Formula; Space group; System; Method; Remark; Result
NaLi2CuHfSe4; P-42m; -; GGA-PBEsol; doubtful; conduction-band effective mass 0.88 m0
Na₂S; P6₃/mmc, No. 194; -; DFT-LDA; -; computed E_gap 1.67 eV
Mo₂Pt₂Cu; I4mm, No. 107; -; SevenNet-0 (machine-learned potential); -; elastic constant C44 75.37 GPa
TlGaSTe; Pm; -; GGA-PBE; -; directional harmonic mean hole mass ⟨1/m_h*⟩⁻¹ 0.886 m0
CdS; P6₃mc, No. 186; lattice fixed to that of CdSe; GGA-PBE; -; "average distance from each atom to its closest neighbor 2.683 Å; mean distance between the sulfur site and the 4 closest atoms 2.687 Å"
LuF₃; P3̄m1, No. 164; under 12 GPa; PET-MAD-S 1.6 (machine-learned potential); -; V/N 12.3 Å3/atom
1T-HfS2; P-3m1; +3% biaxial strain in the (0001) plane; HSE06@PBE; -; computed E_g^dir 2.742 eV
MnSn₉O₂₀; C2/m, No. 12; -; PBE+U; -; total magnetic moment per atom 0.10 μB/atom
CdMnTi₂O₆; R3, No. 146; +1.5% (0001) biaxial strain, out-of-plane dimension fixed; MACE-MPA-0 (machine-learned potential); -; "ΔE vs. the undeformed cell 6.824 meV/atom; mean biaxial stress (tension positive) 5.998 GPa"
Ta₃Nb₄N₇; I4/mmm, No. 139; -3% equibiaxial strain in (001); GGA-PBE; -; out-of-plane strain normal to (001) 2.974 %
Pb₂HfTiO₆; Imm2, No. 44; -; GGA-PBEsol; -; "unit cell dimension a 5.711 Å; b-axis lattice constant 8.021 Å; cell parameter along the c axis 5.775 Å; volumetric mass density 9.248 g/cm^3; average distance from each atom to its closest neighbor 2.039 Å"
RbAsTe₂; P4/mbm, No. 127; lattice fixed to that of KAsTe₂; r²SCAN; -; "average distance from each atom to its closest neighbor 2.977 Å; mean distance between the rubidium site and the 14 closest atoms 3.833 Å"
Gd6Pt2Ga; Immm; -; PBE+U; -; "unit cell dimension a 9.464 Å; b-axis lattice constant 9.735 Å; cell parameter along the c axis 10.59 Å"
ordered MoS₁.₅Te₀.₅; P6̄m2, No. 187; P3m1 configuration, 12% heteroatomic pairs; PET-OMAD-S (machine-learned potential); doubtful: it includes the strain energy of another functional's geometry; configurational energy relative to the ordered P3m1 structure containing 14% unlike pairs 6.922 meV/atom
MgGeN2; R3m; -; r²SCAN; -; V/N 12.0 Å3/atom
MgBNi₃; Pm3̄m, No. 221; lattice fixed to that of MgCNi₃; GGA-PBEsol; -; "density of states within about 0.2 eV of the Fermi energy 0.744 states/eV per atom; largest local magnetic moment (spin contribution) 0.000 μB"